{"compound": "Zn3BeO4", "space_group": "No. 31", "system": "self-trapped hole (STH)", "method": "r²SCAN", "remark": "no self-trapped carrier was found", "trapping energy [eV]": 0.00}
{"compound": "Sn(IO3)4", "space_group": "P-1", "system": "self-trapped electron", "method": "r²SCAN+rVV10", "trapping energy [eV]": 0.72, "energy level below the conduction band minimum [eV]": 2.74, "lattice distortion energy [eV]": 2.02, "activation energy for hopping [eV]": 0.72}
{"compound": "Cs2RbInP2", "space_group": "Ibam", "system": "self-trapped electron", "method": "r²SCAN+rVV10", "remark": "no self-trapped carrier was found", "trapping energy [eV]": 0.00}
{"compound": "α-diarsenic tritelluride", "space_group": "No. 12", "system": "electron trapped by its own lattice distortion", "method": "r²SCAN+rVV10", "remark": "no self-trapped carrier was found", "trapping energy [eV]": 0.00}